Calculated properties

InGaAsP (space group Pmm2) by r²SCAN → computed band gap 0.71 eV